We ran WC on rock-salt aluminum nitride (-1.2% (001) biaxial strain) and found that its energy relative to the unstrained cell is 3.892 meV/atom and its mean in-plane stress, positive in tension is -6.489 GPa. When Al3PAsSb (C222) (-1% uniaxial strain along [010]) is calculated with HLE17, the calculated band gap is 1.87 eV. We ran DD-r²SCANH on barium tetrafluorostannate (Amm2) and found that its calculated band gap is 5.99 eV. We ran GGA-PBEsol on In2Rh (Cmc21) (+3% strain along the [001] axis, no transverse cell relaxation) and found that its lowest optical phonon at the zone centre (negative if imaginary) is 33.87 cm⁻¹. We ran HSE on CoAgP (F-43m) and found that its magnetic moment is 0.69 μB per atom. When barium phosphide (P-3m1) is calculated with PET-OMAD-S (machine-learned potential), the lowest optical phonon at the zone centre (negative if imaginary) is 68.53 cm⁻¹. When ordered HfZr0.5Ti0.5Si (Fmm2) is calculated with TM, the calculated band gap is 0.00 eV. When MgCdHg2S4 (I-42m) is calculated with PET-OMAD-S (machine-learned potential), the formation energy is -0.60 eV per atom. When NiTi6As2 (P-62m) is calculated with GGA-PBEsol, the lowest optical phonon at the zone centre (negative if imaginary) is 149.3 cm⁻¹, the resistivity from phonons at 300 K (in the basal plane) is 140.8 μΩ cm, the resistivity from phonons at 300 K (along c) is 25.09 μΩ cm, the electron-phonon coupling constant λ is 0.474 and the electrons' mean free path at 300 K is 2.816 nm. When AgCu7 (Fm-3m) is calculated with r²SCAN-L, the volume is 12.5 Å³ per atom. When ordered Hf0.5Zr0.5Se1.5Te0.5 (P3m1) (-1.5% axial strain in the [1-100] direction) is calculated with HSE06+D3(BJ) (remark: without LO-TO splitting), the highest zone-center phonon is 271 cm⁻¹. We ran SCAN+rVV10 on LaAcCs2TeS3 (Pm) (in the unit cell of Cs2AcLaSeS3) and found that its calculated smallest direct gap is 2.089 eV. When SrZrO3 (R-3c) is calculated with r²SCAN+D3(BJ) (remark: without LO-TO splitting), the highest zone-center phonon is 810 cm⁻¹. When AlRhMoNb (P4mm) is calculated with r²SCAN, the volume is 15.4 Å³ per atom. We ran r²SCAN on Cu3SrBaO5 (Amm2) (-1% (001) biaxial strain) (remark: without LO-TO splitting) and found that its highest zone-center phonon is 589 cm⁻¹. When AgNa2Cl3 (Immm) (-1% (001) biaxial strain) is calculated with PBE0, the calculated band gap is 4.67 eV. We ran HSE on Hf4Nb3 (I4/mmm) (remark: without LO-TO splitting) and found that its highest zone-center phonon is 177 cm⁻¹. We ran MACE-MPA-0 (machine-learned potential) on Cu4ZnS4Te (I-4) and found that its elastic constant C44 is 27.63 GPa, its Poisson's ratio (Hill average) is 0.387, its longitudinal speed of sound in a polycrystal is 4.342 km/s, its transverse speed of sound in a polycrystal is 1.867 km/s and its elastic Debye temperature is 232.4 K. When ordered Cs0.5K0.5BiO2 (C2) is calculated with GGA-PBEsol, the formation energy is -1.37 eV per atom. When Pt3Ru (Pm-3m) is calculated with WC (remark: doubtful: it includes the strain energy of another functional's geometry), the energy of mixing from Pt and Ru in the Fm-3m structure is 34.07 meV/atom. We ran GGA-PBEsol on ordered Sc0.6Al0.4N (C2/m) and found that its mean distance from the Al site to its 6 nearest neighbours is 2.110 Å. When Au5Pt (Cmmm) (-2.4% (100) biaxial strain) is calculated with EAM (force field), the lowest optical phonon at the zone centre (negative if imaginary) is -27.65 cm⁻¹. Experiment gives ZnSe (F-43m) a band gap of 2.7 eV (p-type). When zinc-blende ZnSe (F-43m) (-1% biaxial strain in the (110) plane) is calculated with GGA-PBEsol, the calculated smallest direct gap is 1.234 eV. When ordered SiTe1.5S0.5 (Cm) is calculated with r²SCAN+D4, the volume is 33.5 Å³ per atom.